DFT results

compound  space group  theory  result
monoclinic O4 Ta1 Ti1  P2_1/c, #14  DFT-HSE06  theoretical least direct gap 1.91 eV; theoretical band gap with spin-orbit coupling 1.74 eV
tetragonal Ag4 Au1 Y5  P4/mmm, #123  DFT-r2SCAN  states at the Fermi level per eV per atom of its element (Y 4d) 0.73; states at the Fermi level per eV per atom of its element (Ag 4d) 0.054; states at the Fermi level per eV per atom of its element (Au 5d) 0.070